DFT results

Calculations on the band of the Si-O stretch of O bonded to Ru and Si (one mode per cell) at the reacting site before the step O-H* + O-Ru(C5H5)* → (O)2Ru* + CpH (earlier: RuCp2 binds at O-H and loses Cp as CpH) on a-SiO₂ surface at a coverage of 4.1 OH/nm² (computational cell 1.5 nm² in area) with r2SCAN+rVV10 (remark: such values missed their lab check in r2SCAN+rVV10; one small patch, and a learned potential made the glass) yield a harmonic normal-mode frequency of 1082 cm⁻¹ and an ω_harm (D in place of H) of 1068 cm⁻¹.
With r2SCAN+rVV10, we obtain for the band of the antisymmetric W-F stretch of F bonded to W (one mode per cell) at the reacting site before the step O-H* + O-WF5* → (O)2WF4* + HF (earlier: WF6 binds at O-H and loses F as HF) on a-InGaZnO₄ surface at a coverage of 6.9 OH/nm² (computational cell 1.2 nm² in area) (remark: such values missed their lab check in r2SCAN+rVV10; one small patch, and a learned potential made the glass) a harmonic normal-mode frequency of 596 cm⁻¹ and an ω_harm (D in place of H) of 589 cm⁻¹.
Calculations on the band of the antisymmetric deformation of CH3 bonded to Si (2 modes per cell) at the reacting site after the step SiH3CH3(g) → SiH2CH3* + H* (at the two atoms of one dimer (bare Si and bare Si)) on clean Si₀.₂₅Ge₀.₇₅(001)-2×1 slab (computational cell 2.5 nm² in area) with rev-vdW-DF2 (remark: the product may have lower forms) yield an intensity-weighted mean harmonic frequency of 1399 cm⁻¹.
Calculations on the band of the scissor of NH2 bonded to Al (the higher in wavenumber of 2 such; 2 modes per cell) at the reacting site after the step N-H* + N-Hf(NH2)3* → (N)2Hf(NH2)2* + NH3 (earlier: HfCl4 binds at N-H and loses Cl as HCl, then NH3 replaces the grafted group's Cl with NH2, releasing HCl (three times)) on AlN(101̄0) surface with each top-layer Al capped by one NH₂ and each top-layer N by one H (computational cell 0.9 nm² in area) with rev-vdW-DF2 (remark: the product may have lower forms) yield an intensity-weighted mean harmonic frequency of 1525 cm⁻¹.
With RPBE at r2SCAN's lattice, we obtain for the Si–vacancy complex (Si_Hf–V_Hf) in hafnium oxide (HfO₂) [No. 29] (charge -4, C1 symmetry, local vibrational mode: the 2nd highest of 3, mainly a stretch of O-Si) (remark: its lab check passed, but had no case like this) a mode frequency (harmonic) of 846 cm⁻¹.
Calculations on the band of the Ir-C stretch of CH3 bonded to Ir (one mode per cell) at the reacting site after the step SiMe3* → SiMe2* + Me* (earlier: SiMe3(NMe2) dissociates at its bond to NMe2) on Ir(111) (clean) (computational cell 1.0 nm² in area) with PBEsol (remark: such values missed their lab check in r2SCAN+rVV10; the product may have lower forms) yield a harmonic normal-mode frequency of 510 cm⁻¹.
With PBEsol, we obtain for the band of the O-H stretch of OH bonded to Ge (one mode per cell) at the reacting site after the step O-H* + HfCl4 → O-HfCl3* + HCl on Ge(100)-(2×1) with 0.5 ML OH and 0.5 ML H (one of each on every dimer, OH all on one side of the row) (computational cell 1.3 nm² in area) (remark: the product may have lower forms) a harmonic normal-mode frequency of 3668 cm⁻¹.
Calculations on the band of the Mo-B stretch of B bonded to two Cl and three Mo (mixed with the B-Cl stretch of Cl bonded to B and two Mo; one mode per cell) at the reacting site after the step BCl3 → BCl2* + Cl* on Mo(110) (clean) (computational cell 1.1 nm² in area) with r2SCAN+rVV10 (remark: such values missed their lab check in r2SCAN+rVV10; the product may have lower forms) yield a harmonic normal-mode frequency of 319 cm⁻¹.